Calculated properties

GaPd7Ca2P3 [I-4m2, No. 119], neutral palladium vacancy defect (site 3 of 4), 26-atom supercell, elemental reference states
functional: PBEsol
defect formation enthalpy ΔH_f: 1.46 eV

Ni3Ti-type Pt3Ti, calcium replacing platinum (site 2 of 2), 1 in every 24 substituted
functional: PBEsol
near-Fermi-level density of states (DOS, window half-width ≈ 0.4 eV): 0.596 states/eV per atom

AgNaF2 [P6_3/mmc, No. 194], potassium replacing sodium, 1 in every 8 substituted
functional: PBEsol
calculated largest gap near E_F: 1.177 eV
calculated E_gap (HOMO-LUMO): 1.177 eV

Ba2OHI [C2/m], (100) surface, 6.1 Å film
functional: HSE06
z_max − z_min of the slab's atomic positions: 4.608 Å
shortest nearest-neighbor distance: 2.445 Å

Ga2AgLa2(100) [P4/mbm, No. 127], 14.2 Å thick layer
functional: PBEsol
specific surface energy: 1.06 J/m^2

BiTaO4 [P-1], Ni substituting for Bi (site 2 of 2), 12.5% Ni
functional: r2SCAN+rVV10
calculated E_gap (HOMO-LUMO): 0.947 eV

Mg2CdS3 [Fdd2], (010) surface, 12.1 Å film
functional: PBEsol
ionisation energy: 6.43 eV

palladium(IV) fluoride [Cmce, No. 64]
functional: rVV10
formation energy per atom: -1.24 eV per atom

MnNbLaGe2(100) [I-4m2, No. 119], 8.1 Å thick layer
functional: r2SCAN
remark: doubtful
E_vac − E_F: 3.81 eV

Al2In3N2P3 [Imm2, No. 44]
functional: HSE12s
calculated E_g^dir: 1.027 eV

GeSi3C3Sn [P3m1], neutral C vacancy (site 2 of 6), 48-atom cell
functional: HSE12s
near-Fermi-level density of states (DOS, window half-width ≈ 0.4 eV): 0.103 states/eV per atom

Pt2Nb(110) [I4/mmm, No. 139], 9.6 Å thick layer
functional: TASK
near-Fermi-level density of states (DOS, window half-width ≈ 0.2 eV): 0.496 states/eV per atom

Mg4Ir2GeSi [P-6m2], Ga substituting for Ge, 1 in 4
functional: r2SCAN+SOC
energy of substitution: 0.08 eV

Ga2Zn3Se6 [R3, No. 146], arsenic replacing selenium (site 1 of 4), 1 in every 18 substituted
functional: r2SCAN+SOC
remark: doubtful: it includes the strain energy of another functional's geometry
energy of substitution: 1.88 eV

Ga5As4Sb [I-4m2, No. 119], neutral antimony-on-gallium antisite (site 2 of 3), 30-atom supercell, elemental reference states
functional: SevenNet-l3i5 (machine-learned potential)
defect formation enthalpy ΔH_f: 1.44 eV

Sn3Pd5Cu3 [Cm, No. 8]
functional: r2SCAN+rVV10
near-Fermi-level density of states (DOS, window half-width ≈ 0.4 eV): 0.337 states/eV per atom

FeAsTe [P21/c], (010) surface, 9.1 Å film
functional: r2SCAN
specific surface energy: 1.05 J/m^2

InZrSc2(100) [I4/mmm, No. 139], 6.6 Å thick layer
functional: BEEF-vdW
near-Fermi-level density of states (DOS, window half-width ≈ 0.2 eV): 1.881 states/eV per atom

AlGaInScO6 [R3, No. 146]
functional: SevenNet-0 (machine-learned potential)
volume per atom: 10.7 Å3/atom

Sn2CdZnCu4S8 [C2, No. 5]
functional: r2SCAN
harmonic average of the effective mass of holes over crystal directions: 0.310 m0
mixing energy relative to Cu2ZnSnS4 and Cu2CdSnS4 in the I-4 structure: 4.318 meV atom⁻¹

LaCr2P2 [I4/mmm]
functional: r2SCAN
remark: doubtful
Hill shear modulus: 54.70 GPa
aggregate Young's modulus Y (VRH): 136.7 GPa
elastic stiffness constant C11: 187.7 GPa
elastic stiffness constant C12: 73.97 GPa
elastic stiffness constant C13: 62.32 GPa
elastic stiffness constant C33: 96.49 GPa

Al6AgCa [P4/mmm, No. 123], neutral aluminum-on-calcium antisite, supercell size: 32 atoms
functional: r2SCAN
near-Fermi-level density of states (DOS, window half-width ≈ 0.4 eV): 0.254 states/eV per atom

nickel aluminum oxide [I4_1/amd, No. 141]
functional: PBEsol+SOC
near-Fermi-level density of states (DOS, window half-width ≈ 0.4 eV): 0.429 states/eV per atom
largest on-site spin moment: 1.557 μ_B
maximum absolute m_orb over all atomic sites: 0.233 μ_B

SnTi4C2P(11-20) [P-6m2, No. 187], 4.7 Å thick layer
functional: r2SCAN+D3(BJ)-ATM
E_vac − E_F: 3.89 eV